{"compound": "amorphous Ga-Zn-O with Ga:Zn = 1:1", "system": "Zn atom (neighbours O at 1.92, 2.00 and 2.06 Å; H at 1.59 Å; nearest metal Ga at 2.83 Å; 1.59 Å from the defect) at an O vacancy holding two H (charge 0; as two H on metals; the missing O was bonded to 2 Ga and 1 Zn; nearest metals Ga at 1.8 Å, Ga at 1.9 Å, Zn at 2.4 Å, Zn at 2.6 Å and Ga at 3.4 Å)", "method": "r2SCAN meta-GGA", "remark": "not checked against measurements; a learned potential made the glass; includes a lasting rearrangement of the glass; with the core hole its sign may differ", "Zn 1s binding energy shift without final-state effects, relative to the Zn average in the defect-free film [eV]": 0.86, "initial-state chemical shift of the Zn 1s XPS binding energy from the same atom's defect-free value [eV]": 0.60}
{"compound": "reaction Ru(C6H6)* → Ru(cyclo[CCHCHCHCHCH])* + H* on Ru/Si-terminated CsCl-type RuSi(110) precovered with 14.4 Si per nm²", "system": "0.97 nm² surface supercell", "method": "RPBE//rev-vdW-DF2", "remark": "the surface itself rearranges; the barrier may be too low, as DFT didn't follow the whole path; it binds differently on the clean surface", "E_TS(covered) − E_TS(clean), both relative to the gas phase [eV]": -0.69}
{"compound": "PbZr₀.₅Ti₀.₅O₃(001) thin-film capacitor (polar tetragonal P4mm phase) with Co-terminated CoAl(001) electrodes at zero bias (short circuit)", "system": "17 cation planes thick, ending in PbO, ordered alloy, CsCl-type CoAl strained to fit the film, abrupt single-domain model, at the interface that the polarization points away from", "method": "r2SCAN+rVV10", "remark": "not checked against measurements", "interplanar distance from the film's interfacial cation layer to the nearest electrode plane [Å]": 2.38, "out-of-plane buckling of the electrode's atomic layer adjacent to the film [Å]": 0.22, "σ_Bader (electrode half next to the interface) [e/nm²]": 1.98, "mean Bader charge q_Bader of the film's outermost O [e]": -1.15, "maximum protrusion of film oxygen beyond the film's outermost cations [Å]": 0.54}
{"compound": "bare TiSi₂ (001) substrate (C54 phase)", "system": "surface Ti atom (bonded to 8 Si, and to I of the adsorbate; level with the adsorbate-free surface's top heavy atom; one of 2 alike) beside intact adsorbed TiI4, coverage = 0.64/nm2", "method": "r2SCAN on r2SCAN+rVV10 geometries", "remark": "the thin slab distorts; the surface is metastable, as it has a lower form; partly dissociated, with a bond stretched by over 18%", "ground-state Bader charge of Ti [e]": 1.28, "Bader charge on Ti in the core-hole state, including the charge of the hole [e]": 0.88}
{"compound": "BH₂OC(CH₃)(CHC(CH₃)(O))(ads) on Ir(100)", "method": "rev-vdW-DF2", "remark": "this method missed its lab check on binding energies; a bond is so stretched that an adsorbate may be little more than its pieces; a lower, chelated state may have been missed; some starts fell apart, so it may be short-lived", "harmonic-oscillator adsorption free energy at 10 Pa, 200 °C [eV]": -0.95, "harmonic-oscillator adsorption free energy at 10 Pa, 300 °C [eV]": -0.64, "harmonic-oscillator adsorption free energy at 10 Pa, 400 °C [eV]": -0.34}
{"compound": "H₂O₂* → OOH* + H* on Rh(111) at a MeCp precoverage of 1.9 nm⁻²", "system": "1.57 nm² surface supercell", "method": "rev-vdW-DF2", "remark": "not checked against measurements; an adsorbed state may be short-lived", "ΔE_rxn (species adsorbed separately) [eV]": -0.35}
{"compound": "Si (silicon)", "space_group": "Fd3̄m", "system": "ordered substitutional alloy with S occupying 1/16 of the Si sites, electrically neutral R3m cell of Si₁₅S, tensile test along [111], fully relaxed apart from the imposed strain", "method": "r2SCAN meta-GGA", "remark": "the cell distorts with no load, and only one orientation of that was followed; a metastable form, as the cell has a lower one with no load", "interatomic distance for the most elongated Si–Si neighbor pair under 0% tensile strain [Å]": 2.364, "interatomic distance for the most elongated Si–Si neighbor pair under 1% tensile strain [Å]": 2.379, "interatomic distance for the most elongated Si–Si neighbor pair under 2.5% tensile strain [Å]": 2.402, "interatomic distance for the most elongated Si–Si neighbor pair under 5% tensile strain [Å]": 2.446, "interatomic distance for the most elongated Si–Si neighbor pair under 7.5% tensile strain [Å]": 2.494, "interatomic distance for the most elongated Si–Si neighbor pair under 10% tensile strain [Å]": 2.552}
{"compound": "amorphous Al2O3 with 7.2 OH per nm²", "system": "C atom (bonded to H and 2 C) of intact adsorbed 2,2,6,6-tetramethyl-3,5-heptanedione (enol), coverage 0.45 per nm²", "method": "HSE06 ΔSCF on r2SCAN+rVV10 geometries", "remark": "its lab check passed, but had no case like this; one small patch, and a learned potential made the glass; the surface is metastable, as it has a lower form", "E_B(C 1s) (adsorbate-free surface E_vac = 0, calibrated to one experimental line) [eV]": 290.09}
{"compound": "reaction N2H4* → 2 NH2* on Ru(10-15) precovered with 1.2 dmbd per nm²", "system": "1.69 nm² cell, dmbd: 2,3-dimethylbutadiene", "method": "harmonic transition-state theory on RPBE//rev-vdW-DF2", "remark": "any barrier to entering the layer is left out", "log10 of the reactive sticking probability at 300 °C, assuming no blocking by the layer": 0.0}
{"compound": "amorphous In-Ga-Zn oxide (In:Ga:Zn = 1:4:1)", "system": "O atom (bonded to 2 Ga and 1 Zn; 3.15 Å from the defect) at an O vacancy with one H 2.5 Å away (charge +1; as H on metal; the missing O was bonded to 3 Ga; the metals nearest to the vacant site are Ga at 1.8 Å, Ga at 2.2 Å, Ga at 2.3 Å, Zn at 2.8 Å and Ga at 3.1 Å)", "method": "HSE06 on r2SCAN geometries", "remark": "such values missed their lab check; a learned potential made the glass", "C_Q(¹⁷O) [MHz]": 5.31}
{"compound": "gas-phase abstraction Rh(C2H4)2(acac) + Cl → Rh(CH3C(O)CHC(CH2)O)(C2H4)2 + HCl", "system": "acac: acetylacetonate", "method": "transition-state theory with Eckart tunneling on ωB97M-V//ωB97X-D3(BJ)", "remark": "not checked against measurements; a lower saddle may exist; the pair may be trapped as a complex", "decadic logarithm of the reaction rate constant in cm³ per molecule per second at 100 °C in the high-pressure limit": -10.6, "decadic logarithm of the reaction rate constant in cm³ per molecule per second at 200 °C in the high-pressure limit": -10.8, "decadic logarithm of the reaction rate constant in cm³ per molecule per second at 300 °C in the high-pressure limit": -10.9, "decadic logarithm of the reaction rate constant in cm³ per molecule per second at 400 °C in the high-pressure limit": -10.9}
{"compound": "amorphous In-Ga-O with In:Ga = 1:5", "system": "Ga atom (bonded to 4 O; 2.85 Å from the defect) at interstitial H (charge -1; as H on metal; nearest metals Ga at 1.5 Å, Ga at 2.7 Å, Ga at 2.8 Å, Ga at 2.9 Å and Ga at 3.1 Å)", "method": "LAK on r2SCAN geometries", "remark": "such values missed their lab check; a learned potential made the glass; usually not the lowest form at this charge", "⁷¹Ga QCC (C_Q) [MHz]": 22.4}
{"compound": "Ni on Si's site near the interface of pseudomorphic Si0.75Ge0.25 on Si(001)", "system": "2.1 Å deep in Si₀.₇₅Ge₀.₂₅, measured from interface 1, 4-fold coordinated by Si", "method": "HSE06 hybrid DFT", "remark": "one site in one model", "E(0/-1) − E_V, with E_V of Si₀.₇₅Ge₀.₂₅ [eV]": 0.41, "distance below the Si₀.₇₅Ge₀.₂₅ CBM of the Fermi level at which charge states 0 and -1 have equal formation energy [eV]": 0.51, "(0/-1) charge transition level above the Si VBM [eV]": 0.67, "E_C − E_t (0/-1, Si) [eV]": 0.46, "E(-1/-2) − E_V, with E_V of Si₀.₇₅Ge₀.₂₅ [eV]": 0.78, "distance below the Si₀.₇₅Ge₀.₂₅ CBM of the Fermi level at which charge states -1 and -2 have equal formation energy [eV]": 0.13}
{"compound": "H elimination from adsorbed SiH₃CH₃ to adsorbed SiH₂CH₃ on Si-terminated PtSi(011) (lattice axes b < a < c) carrying 17.7 Pt/nm²", "system": "1.58 nm² surface supercell", "method": "optB88-vdW//rev-vdW-DF2", "remark": "not checked against measurements; an adsorbed state may be short-lived; it may split as it lands", "ΔE_rxn (species adsorbed separately) [eV]": -0.95}
{"compound": "4H-SiC", "space_group": "P63mc", "system": "Hg on Si's site, 4H polytype, charge +1, spin 3/2, on the hexagonal site of Si, about C3v symmetry, nucleus: Si with 4 C at 1.86 to 1.88 Å, 1.86 Å from the atom with the most spin, mean of 3 alike, the higher in isotropic coupling's size of 2 such", "method": "PBEsol on HSE06 geometries", "Voronoi spin population of the atom [electrons]": 0.013}
{"compound": "amorphous InGaZnO_x (In/Ga/Zn molar ratio 2/1/3)", "system": "O atom (bonded to 2 In and 1 Ga; to 2 In, 1 Ga and 1 Zn without the defect; 3.03 Å from the defect) at interstitial H (charge -1; as H on metal; nearest metals Zn at 1.6 Å, Zn at 1.7 Å, Ga at 2.5 Å, Zn at 2.5 Å and Ga at 3.0 Å)", "method": "HSE06 on r2SCAN geometries", "remark": "such values missed their lab check; a learned potential made the glass; usually not the lowest form at this charge; the sign means little, as η is near 1", "C_Q(¹⁷O) [MHz]": 4.37}
{"compound": "reaction Cu(iPr-amd)* → Cu* + iPr-amd* on Al-terminated θ-CuAl2(001) precovered with 5.5 C2H5 per nm²", "system": "1.83 nm² cell, iPr-amd: N,N'-diisopropylacetamidinate", "method": "harmonic transition-state theory on RPBE//rev-vdW-DF2", "remark": "the surface itself rearranges; the layer rearranges into a higher form than its reference, and a lower one may exist; may be too fast, as any rise to the separated fragments isn't counted", "log10 of the reactive sticking probability at 300 °C, assuming no blocking by the layer": -27.2}
{"compound": "baddeleyite-type hafnium oxide", "system": "oxygen-site fluorine, +1 charged defect at the triply coordinated oxygen position", "method": "PBEsol (partly with r2SCAN force constants) + T-matrix", "remark": "not checked against measurements; the defect's scattering is probably a little low; a charged defect's resonance can depend on the cell's size; the host's anharmonic force constants fit less well than usual", "lowest phonon scattering resonance frequency (sharp or broad) from phase-shift analysis [THz]": 6.6}
{"compound": "a 3-atom Re cluster on bare TiC(100)", "system": "lowest flat-lying form", "method": "r2SCAN+rVV10", "r_min(Re-Re) within the cluster [Å]": 2.30, "shortest interatomic distance to C in the surface [Å]": 1.91, "cluster charge by Bader (QTAIM) partitioning [e]": 0.30, "sum of the Hirshfeld spin moments of the cluster atoms [μB]": 1.0, "metal–support adhesion energy of the whole cluster, with the free cluster held in its adsorbed shape (positive if bound) [eV]": 9.82}
{"compound": "elementary step MoO₂Cl₂* → MoO₂Cl* + Cl* on CO-covered Mo(321) with 7.2 preadsorbed CO per nm²", "system": "1.11 nm² surface supercell", "method": "r2SCAN+rVV10//rev-vdW-DF2", "remark": "the same calculation in rev-vdW-DF2 missed its lab check on clean surfaces' barriers; the layer rearranges into a higher form than its reference, and a lower one may exist; it may split as it lands; the barrier may be too high, as the path starts above the reactants' lowest state; the surface itself rearranges", "activation barrier relative to the adsorbed reactant [eV]": 0.60}
{"compound": "m-zirconia", "system": "defect pair of zirconium-site hafnium and oxygen-site nitrogen, charge +2, at a 3-fold site of O, C1 symmetry, local vibrational mode: the only one, mainly a stretch of O-N", "method": "HSE06 at r2SCAN's lattice", "remark": "its lab check passed, but had no case like this", "harmonic wavenumber [1/cm]": 1063}
{"compound": "bixbyite indium oxide", "system": "oxygen-site arsenic, overall spin moment 0 μB when the defect charge is +5, 1 μB when it is +4, metastable arrangement when it is +5", "method": "HSE06 hybrid DFT", "remark": "it has rearranged away from the named sites; one charge is never the lowest (negative U); an unsure charge correction; one vibration describes it poorly; the host also self-traps holes; from an extrapolated curve; such barriers missed their lab check, and real ones can be far lower", "Marcus barrier height for hole trapping at the defect with charge +4 [eV]": 0.00}
{"compound": "fluorinated β-Ga₂O₃(010), θ(F) = 11.6 nm⁻²", "system": "ligand transfer F* + SiCl2(CH3)2 → Cl* + SiFCl(CH3)2, which hands Cl to a top Ga atom (originally bonded to 3 F and 2 O), surface unit cell of 1.37 nm²", "method": "rev-vdW-DF2//r2SCAN+rVV10", "remark": "not checked against measurements; the ligand ends on another atom; the surface is metastable, as it has a lower form", "energy of reaction between the separated reactants and the separated products [eV]": -0.76, "ΔE_des of the gaseous product [eV]": 0.22}
{"compound": "cubic gallium arsenide", "system": "defect pair of arsenic-site sulfur and a missing gallium atom, charge -1, spin 1/2, about Cs symmetry, nucleus: S with 3 Ga at 2.37 Å, part of the defect, 3.93 Å from the atom with the most spin", "method": "HSE06 hybrid DFT", "³³S NQCC [MHz]": 19.9, "asymmetry parameter η": 0.05, "Voronoi spin population of the atom [electrons]": 0.004, "p-projected spin magnetization within the atom's PAW sphere [electrons]": 0.002}
{"compound": "reaction SiH₃N(CH₃)₂* → N(CH₃)₂* + SiH₃* on Si-terminated tetragonal MoSi₂(112) precovered with 1.8 C₆H₆ per nm²", "system": "1.65 nm² surface supercell", "method": "rev-vdW-DF2", "remark": "this method missed its lab check on clean surfaces' barriers; the barrier may be too high, as the path starts above the reactants' lowest state; the surface itself rearranges; the clean surface's cell may differ in width", "E_TS(covered) − E_TS(clean), both relative to the gas phase [eV]": 1.09}
{"compound": "amorphous In-Ga-O with In:Ga = 1:2", "system": "In atom (with a share of the trapped electrons; neighbours O at 2.16, 2.23, 2.31, 2.31 and 2.51 Å; nearest metal Ga at 2.61 Å; 3.75 Å from the defect) at interstitial H (charge -1; as a hydroxyl; nearest metals Ga at 2.3 Å, In at 2.5 Å, In at 2.5 Å, In at 2.8 Å and Ga at 3.1 Å)", "method": "r2SCAN meta-GGA", "remark": "not checked against measurements; a learned potential made the glass; metals trap two of the electrons, and in HSE06 such forms are almost never as stable as charge +1; includes a lasting rearrangement of the glass; without the cell's charged background, about 0.2 eV higher per unit of positive charge; with the core hole its sign may differ", "In 1s binding energy shift without final-state effects, relative to the In average in the defect-free film [eV]": 0.16, "initial-state chemical shift of the In 1s XPS binding energy from the same atom's defect-free value [eV]": 0.46}
{"compound": "amorphous In-Ga-O with In:Ga = 2:1", "system": "Ga atom (bonded to 4 O; 2.97 Å from the defect) at an O vacancy holding two H (charge 0; as two H on metals; the missing O was bonded to 4 In; nearest metals In at 2.2 Å, In at 2.2 Å, In at 2.3 Å, In at 2.4 Å and Ga at 3.7 Å)", "method": "HSE06 on r2SCAN geometries", "remark": "such values missed their lab check; a learned potential made the glass", "⁷¹Ga QCC (C_Q) [MHz]": 14.6}
{"compound": "bare rutile SnO₂(110)", "system": "band of the antisymmetric Sn-O stretch of O bonded to Mo and three Sn (the higher in wavenumber of 2 such; one mode per cell) at the reacting site after the step MoO2Cl2 → MoO2Cl* + Cl*, 1.3 nm² supercell", "method": "rev-vdW-DF2", "remark": "the product may have lower forms", "mean internuclear distance r of the bonds taking part in the stretch [Å]": 2.111}
{"compound": "a Si vacancy with added 3 H near the interface of HfO2 on Si(001)", "system": "3.1 Å into the Si from interface 1, the upper (001) face of Si against HfO2", "method": "HISS", "remark": "one site in one model; includes a wider rearrangement of the stack; its rebonding leaves an atom further out short of a bond; not checked against measurements", "binding energy of 3 H atoms with respect to free atoms, positive for bound, Fermi level at the Si valence-band edge [eV]": 7.31, "binding energy relative to 3 atomic H (positive if bound), Fermi level at the center of the Si bandgap [eV]": 8.33}
{"compound": "gaseous Ir(C2H4)2", "system": "name: bis(ethylene)iridium", "method": "binary-encounter-Bethe (BEB) theory on G0W0 levels//ωB97X-D3(BJ)", "remark": "not checked against measurements", "total electron-impact ionization cross section at 8 eV [Å²]": 0.0944, "total electron-impact ionization cross section at 10 eV [Å²]": 1.13, "total electron-impact ionization cross section at 12 eV [Å²]": 2.66, "total electron-impact ionization cross section at 15 eV [Å²]": 5.27, "total electron-impact ionization cross section at 20 eV [Å²]": 9.61, "total electron-impact ionization cross section at 30 eV [Å²]": 15.4}
{"compound": "amorphous In-Zn-O with In:Zn = 2:1", "system": "10 non-hydroxyl O atoms (those within 4 Å of the defect) at interstitial H (charge -1; as a hydroxyl; nearest metals Zn at 2.4 Å, In at 2.8 Å, In at 2.9 Å, In at 3.0 Å and In at 3.1 Å)", "method": "r2SCAN meta-GGA", "remark": "not checked against measurements; a learned potential made the glass; metals trap two of the electrons, and in HSE06 such forms are almost never as stable as charge +1; without the cell's charged background, about 0.2 eV higher per unit of positive charge", "average initial-state O 1s core-level binding energy shift relative to the same atoms in the defect-free structure [eV]": 0.11}
{"compound": "the gas-phase oxidative addition Rh(Me-amd)(CO)2 + H2S → RhH(Me-amd)(SH)(CO)2", "system": "Me-amd: N,N'-dimethylacetamidinate", "method": "transition-state theory with Eckart tunneling on PBE0-D3(BJ)//ωB97X-D3(BJ)", "remark": "the same calculation in ωB97M-V missed its lab check on rates; may be far slower at low pressure", "decadic logarithm of the reaction rate constant in cm³ per molecule per second at 100 °C in the high-pressure limit": -22.5, "decadic logarithm of the reaction rate constant in cm³ per molecule per second at 200 °C in the high-pressure limit": -20.6, "decadic logarithm of the reaction rate constant in cm³ per molecule per second at 300 °C in the high-pressure limit": -19.4, "decadic logarithm of the reaction rate constant in cm³ per molecule per second at 400 °C in the high-pressure limit": -18.4}